DFT results

Crystal & Space group & Case & Functional & E_vac − E_VBM [eV] \\
\hline
Co2IrO6 & P42/mnm & (001) surface, ending in CoO2 over IrO2, from the bulk band edges & r2SCAN+U & 5.7 \\
AgPdAuF6(101) surface & P4_2nm, No. 102 & top layer AuF, then F, from the bulk band edges & r²SCAN & 6.9 \\